In2PAs [P21/m] by DFT (LDA) → formation energy from the elements -0.10 eV atom⁻¹
LaClBrI [R3m] by r2SCAN+D3(BJ) → formation energy from the elements -2.30 eV atom⁻¹
γ-yttrium disilicate by SevenNet-0 (machine-learned potential) → formation energy from the elements -3.26 eV atom⁻¹
LiZn<sub>2</sub>InSe<sub>4</sub> [I-42m] by vdW-DF2 → formation energy from the elements -0.84 eV atom⁻¹
B<sub>4</sub>PSb<sub>3</sub> [R3m] by DFT-r2SCAN → formation energy from the elements 0.23 eV atom⁻¹
SrGa<sub>4</sub>O<sub>7</sub> [C2/c] by DFT-HSE06 (remark: doubtful: it includes the strain energy of another functional's geometry) → formation energy from the elements -2.19 eV atom⁻¹
Hg8SeTe7 [P3m1] by PET-OMat-S (machine-learned potential) → formation energy from the elements -0.16 eV atom⁻¹
MnCu<sub>2</sub>Sb [Fm-3m] by DFT-HSE06 → formation energy from the elements 0.05 eV atom⁻¹
Pt<sub>2</sub>HfGe<sub>2</sub> [I4/mmm] by DFT-HSE06 → formation energy from the elements -0.54 eV atom⁻¹
Cs<sub>2</sub>K<sub>2</sub>ZnBiP [R3m] by DFT-PBEsol → formation energy from the elements -0.35 eV atom⁻¹
Ca3In2Sn [Cmmm] by PET-MAD-S 1.6 (machine-learned potential) → formation energy from the elements -0.61 eV atom⁻¹
WB2 [R-3m] by DFT (LDA) (remark: doubtful: it includes the strain energy of another functional's geometry) → formation energy from the elements -0.39 eV atom⁻¹